r2SCAN gives tetragonal Al₂ZnHf in P4/mmm a shear modulus μ of 87 GPa and a Young's modulus E of 208 GPa. LDA predicts that fluorite-type PtSn2 in Fm-3m has a shear modulus μ of 29 GPa and a Young's modulus E of 80 GPa. r2SCAN+rVV10 predicts that DyMg2Cr3S8 in R-3m has a shear modulus μ of 31 GPa and a Young's modulus E of 81 GPa. r2SCAN gives tetragonal Fe₂Sr₂OSe₂F₂ in I4/mmm a shear modulus μ of 40 GPa and a Young's modulus E of 102 GPa. r2SCAN gives KV3O7 in C2/m a shear modulus μ of 42 GPa and a Young's modulus E of 105 GPa. r2SCAN gives La3Al2Sn2 in Immm a shear modulus μ of 39 GPa and a Young's modulus E of 97 GPa. r2SCAN+rVV10 predicts that La2Pt4ZnSi3 in P-4m2 has a shear modulus μ of 40 GPa and a Young's modulus E of 110 GPa. r2SCAN+rVV10 predicts that tetragonal MoNb₅ in P4/mmm has a shear modulus μ of 40 GPa and a Young's modulus E of 111 GPa. r2SCAN predicts that rhombohedral IrNi₃La₂ in R3̄m has a shear modulus μ of 35 GPa and a Young's modulus E of 97 GPa. r2SCAN gives MnIr2Zn in Fm-3m a shear modulus μ of 107 GPa and a Young's modulus E of 278 GPa. r2SCAN predicts that orthorhombic Hf₅BN₄ in Cmcm has a shear modulus μ of 164 GPa and a Young's modulus E of 408 GPa. r2SCAN+U gives tetragonal Ti₂MnO₆ in P4₂/mnm a shear modulus μ of 121 GPa and a Young's modulus E of 310 GPa. r2SCAN predicts that Li2NiIn8 in P4/mmm has a shear modulus μ of 20 GPa and a Young's modulus E of 52 GPa. r2SCAN predicts that CrPd6Te2 in I-4m2 has a shear modulus μ of 21 GPa and a Young's modulus E of 58 GPa. r2SCAN gives monoclinic SrBiO₅N in Cm a shear modulus μ of 23 GPa and a Young's modulus E of 59 GPa. r2SCAN gives TlSr2YCu2O7 in P4/mmm a shear modulus μ of 67 GPa and a Young's modulus E of 172 GPa.